| crystal | theory | distance to the nearest Ru atom (at the easiest hop's saddle) [Å] | height above the clean surface's outermost atom (at the easiest hop's saddle) [Å] | Bader charge (at the easiest hop's saddle) [e] | magnitude of its Hirshfeld spin moment (at the easiest hop's saddle) [μB] |
|---|---|---|---|---|---|
| single cobalt adatom on ruthenium (0001) subjected to 3% in-plane biaxial compression | r2SCAN+rVV10 | 2.39 | 1.96 | 0.27 | 2.18 |